TiInBr6 (space group R-3) by PBEsol -> atomic volume 27.6 Å^3/atom
cubic intermetallic LaMgAl4 (space group F-43m) by PBEsol -> atomic volume 20.5 Å^3/atom
rhombohedral intermetallic Pt2Cu3Ag2 (space group R3m) by PBEsol -> atomic volume 14.0 Å^3/atom
Pt3Cu2 (space group R-3m), at 10 GPa by HSE06 -> atomic volume 13.4 Å^3/atom
orthorhombic intermetallic Fe13Ni (space group Amm2), +1.5% biaxial strain in the (100) plane by PBEsol (remark: doubtful) -> atomic volume 10.2 Å^3/atom
Pt3Ni3Ge4 (space group Cm), at 2.5 GPa by PBEsol -> atomic volume 14.2 Å^3/atom
tetragonal tungsten sulfide (WS3) (space group P-42_1m) by PET-OMAD-S (machine-learned potential) -> atomic volume 25.0 Å^3/atom
monoclinic intermetallic CoPtAl2 (space group P2_1), -1.5% uniaxial strain along [100] by PBEsol -> atomic volume 13.1 Å^3/atom